DFT results

crystal & space group & system & method & remark & result \\
\hline
Cs2YbCl4 & I4/mmm, #139 & point defect V_Cs^0, 35-atom supercell & GGA-PBEsol & - & net spin moment of the cell 1 μB; largest spin moment on one atom 0.203 μB \\
NiNbGe2 & P4/nmm, #129 & point defect Nb_i^0, 32-atom supercell & HSE & doubtful & net spin moment of the cell 3.36 μB \\
Sr3BeN2O & P4/mmm, #123 & point defect V_Be^0, 28-atom supercell & TASK & - & net spin moment of the cell 2 μB; largest spin moment on one atom 0.637 μB \\
Na2H4AlO4Cl & P4/nmm, #129 & point defect Cl_i^0, 48-atom supercell & PBEsol+D3(BJ) & - & net spin moment of the cell 1 μB; largest spin moment on one atom 0.281 μB \\
Cu2In2SiS6 & Cc, #9 & point defect V_Cu^0 (site 2 of 2), 44-atom supercell & GGA-PBEsol & doubtful & net spin moment of the cell 0.240 μB; largest spin moment on one atom 0.051 μB \\
CdZnGeO4 & Cm, #8 & point defect V_Cd^0 (5-fold site), 28-atom supercell & r²SCAN & - & net spin moment of the cell 2 μB; largest spin moment on one atom 0.430 μB \\
B1 lead selenide & - & point defect Rh_Pb, 1 of 16 replaced & r²SCAN & - & net spin moment of the cell 0.997 μB; largest spin moment on one atom 0.648 μB \\
hexagonal InGaO3 & P63/mmc & Ni substituting for Ga, 1 in 8 & r2SCAN+rVV10 & - & net spin moment of the cell 1 μB; largest spin moment on one atom 0.794 μB \\
RhTeBr & P3m1, #156 & point defect Mn_Rh, 1 of 9 replaced & LDA & - & net spin moment of the cell 3.959 μB; largest spin moment on one atom 3.678 μB \\
α-technetium trichloride & - & point defect Se_Cl (site 2 of 3), 1 of 18 replaced & r2SCAN+rVV10 & - & net spin moment of the cell 1 μB; largest spin moment on one atom 1.039 μB \\
cubic calcium fluoride & - & point defect Bi_Ca, 1 of 16 replaced & HSE & - & net spin moment of the cell 1 μB; largest spin moment on one atom 0.475 μB \\
CaMgGe & P31m, #157 & point defect V_Ge^0 (next to 3 Ca and 6 Mg), 27-atom supercell & SCAN+rVV10 & doubtful & net spin moment of the cell 0.222 μB; largest spin moment on one atom 0.019 μB \\
SnS2 (tin disulfide) & R-3m, #166 & point defect Ta_Sn (site 2 of 2), 1 of 12 replaced & rVV10 & doubtful: the moment doesn't fit the electron count, so bands are partly filled on this k-mesh & net spin moment of the cell 0.556 μB; largest spin moment on one atom 0.132 μB \\
stannite Cu2CdGeSe4 & I-42m & Cr substituting for Ge, 1 in 5 & MS0 & - & net spin moment of the cell 2 μB; largest spin moment on one atom 2.675 μB \\
cubic aluminum antimonide & - & point defect Ru_Al, 1 of 16 replaced & PBEsol+SOC & - & net spin moment of the cell 0.998 μB; largest spin moment on one atom 0.489 μB; largest orbital moment on one atom, in size 0.070 μB \\
NiTeO2 & R-3m, #166 & point defect C_O, 1 of 16 replaced & HSE & - & net spin moment of the cell 2.06 μB; largest spin moment on one atom 1.729 μB \\
linzhiite (iron disilicide) & - & point defect Co_Fe, doped with 12.5% cobalt & r²SCAN & doubtful & net spin moment of the cell 2.655 μB \\
Bi3Se4 & R-3m, #166 & point defect Ti_Bi (site 1 of 2), 1 of 12 replaced & HSE06+D3(BJ) & - & net spin moment of the cell 2.15 μB; largest spin moment on one atom 1.607 μB \\
cubic double perovskite strontium aluminum niobate & - & point defect Ca_Nb, 1 of 4 replaced & r²SCAN & - & net spin moment of the cell 3 μB; largest spin moment on one atom 0.260 μB \\
BaCaMnTe3 & Cmcm, #63 & point defect Ca_Ba^0, 36-atom supercell & AK13 & not the ground state & net spin moment of the cell 30 μB; largest spin moment on one atom 4.440 μB \\
Cu2As2ClF9 & P1, #1 & dopants close together & rVV10 & not the ground state & net spin moment of the cell 4 μB; largest spin moment on one atom 0.727 μB; interaction energy of the pair (negative for attraction) 0.035 eV \\
CaRuO4 & I41/amd, #141 & point defect Os_Ru, 1 of 8 replaced & SOGGA & - & net spin moment of the cell 0.002 μB; largest spin moment on one atom 0.995 μB \\
Rb2NaAs & P63/mmc & Ge substituting for As, 1 in 8 & GGA-PBEsol & doubtful: the moment doesn't fit the electron count, so bands are partly filled on this k-mesh & net spin moment of the cell 1.25 μB; largest spin moment on one atom 0.540 μB \\
CoNi2Cu3Al6 & Cmmm, #65 & point defect Cd_Al (8-fold site), doped with 4.17% cadmium & AM05 & doubtful: the smearing may have much effect on the result & net spin moment of the cell 0.003 μB; largest spin moment on one atom 0.001 μB \\
vysotskite (PdS) & P42/m & Na substituting for Pd (site 1 of 3), 12.5% Na & GGA-PBEsol & doubtful & net spin moment of the cell 0.347 μB; largest spin moment on one atom 0.071 μB \\
Sc2FePt & Fm-3m, #225 & point defect Al_Fe, 1 of 8 replaced & LDA & doubtful & net spin moment of the cell 0.002 μB \\
FeSeO4 (iron(II) selenate) & Pmn21, #31 & point defect N_O (site 1 of 3), doped with 6.25% nitrogen & r2SCAN+rVV10 & not the ground state & net spin moment of the cell 17 μB; largest spin moment on one atom 3.737 μB \\
ordered W0.75Mo0.25S0.5SeTe0.5 & P3m1, #156 & point defect Br_Se (site 3 of 4), 1 of 12 replaced & rev-vdW-DF2 & doubtful & net spin moment of the cell 0.213 μB; largest spin moment on one atom 0.036 μB \\
layered hexagonal MgMoN2 & - & point defect Zn_Mo, 1 of 8 replaced & vdW-DF-cx & doubtful & net spin moment of the cell 0.349 μB; largest spin moment on one atom 0.078 μB \\
KCuS & P63/mmc, #194 & point defect V_Cu^0, 24-atom supercell & RS-DDH & doubtful & net spin moment of the cell 0.000 μB; largest spin moment on one atom 0.007 μB \\
M'-type gadolinium tantalate & - & point defect Nb_Ta, 1 of 4 replaced & GGA-PBEsol & - & net spin moment of the cell 28 μB; largest spin moment on one atom 6.871 μB \\
cuprite (cuprous oxide) & - & point defect P_Cu, 1 of 32 replaced & PBEsol+SOC & doubtful: the moment doesn't fit the electron count, so bands are partly filled on this k-mesh & net spin moment of the cell 1.404 μB; largest spin moment on one atom 0.262 μB; largest orbital moment on one atom, in size 0.013 μB \\